hydrogenated a-SiC containing 42 atom % H (Si$_{40}$C$_{44}$H$_{60}$ supercell), reaction Si-C + HF → Si-F + H-C of one molecule with one Si-C bond, at one 1.9 Å bond picked for a low transition state, with the attacked Si bonded to 4 C, and the leaving C to 4 Si at angles of 86°, 121° and 122° to the bond, at the transition state by r²SCAN+rVV10 (remark: the glass is a bond-switching model) -> Bader charge on Si at the site of attack 2.77 e, q$_{Bader}$(leaving C) -2.49 e, AIM charge on the fluorine atom from the reactant molecule -0.80 e, net atomic charge of the transferred H from Bader analysis 0.38 e
hydrogenated amorphous silicon carbonitride (SiCN:H) with 39% H (modelled as Si36N22C28H54), reaction Si-CH3 + H2 → Si-H + CH4 of one molecule with one Si-CH3 bond, at one 1.87 Å bond picked as typical, with the attacked Si bonded to 2 N and 2 C, and the leaving C to 3 H and 1 Si at angles of 107°, 111° and 115° to the bond, in the product by r²SCAN+rVV10 (remark: the glass is a bond-switching model) -> Bader charge on Si at the site of attack 2.87 e, Bader charge of the molecule's attacking hydrogen -0.67 e
organosilicate glass (SiCOH) with two methyl groups to three Si (modelled as Si27C18O45H54), reaction Si-CH3 + HCl → Si-Cl + CH4 of one molecule with one Si-CH3 bond, at one 1.85 Å bond picked as typical, with the attacked Si bonded to 3 O and 1 C, and the leaving C to 3 H and 1 Si at angles of 108°, 112° and 113° to the bond, with the molecule beside it, before it reacts by r²SCAN+rVV10 (remark: the glass is a bond-switching model) -> Bader charge on Si at the site of attack 3.15 e, q$_{Bader}$(leaving C) -0.82 e, AIM charge on the chlorine atom from the reactant molecule -0.41 e, net atomic charge of the transferred H from Bader analysis 0.38 e
bridged organosilica glass (SiCOH) with 25% CH$_{2}$ and 75% O bridges (simulated as Si$_{32}$C$_{16}$O$_{48}$H$_{32}$), reaction Si-C + H2O → Si-OH + H-C of one molecule with one Si-C bond, at one 1.87 Å bond picked for a low product, with the attacked Si bonded to 2 O and 2 C, and the leaving C to 2 H and 2 Si at angles of 107°, 111° and 116° to the bond, before the molecule comes by r²SCAN+rVV10 (remark: the glass is a bond-switching model) -> Bader charge on Si at the site of attack 3.03 e, q$_{Bader}$(leaving C) -1.46 e
OSG network (SiCOH) of composition Si$_{22}$C$_{22}$O$_{33}$H$_{66}$ with as many CH3 groups as silicon atoms, reaction Si-O + HF → Si-F + H-O of one molecule with one Si-O bond, transition state for one representative 1.63 Å bond, attacked Si coordinated to 3 O and 1 C, leaving O coordinated to 2 Si at 133° to that bond by r²SCAN+rVV10 (remark: the glass is a bond-switching model) -> Bader charge on Si at the site of attack 3.14 e, q$_{Bader}$(leaving O) -1.57 e, AIM charge on the fluorine atom from the reactant molecule -0.82 e, net atomic charge of the transferred H from Bader analysis 0.69 e